At the r2SCAN meta-GGA level, orthorhombic EuLa₂H₈ (#71) shows a volume of 11.9 Å³/atom.
At the r2SCAN meta-GGA level, monoclinic Nb₄Hf₂C₃P₃ (#15) shows a mean Bader basin volume (Hf) of 11.7 Å³, a mean Bader basin volume (Nb) of 12.4 Å³, a mean Bader basin volume (C) of 12.6 Å³ and a mean Bader basin volume (P) of 19.4 Å³.
At the r2SCAN+U+rVV10 level, CsWCl6 (C2/c) shows a sizes of spin moments (with spin-orbit coupling, W) of 0.62 μB.
According to r2SCAN meta-GGA, monoclinic TaZr₅N₆ (#12) has an elastic constant (C44) of 190 GPa, an elastic constant (C55) of 190 GPa, an elastic constant (C66) of 150 GPa, an elastic constant (C15) of -56.4 GPa, an elastic constant (C25) of 52.3 GPa and an elastic constant (C35) of 2.5 GPa.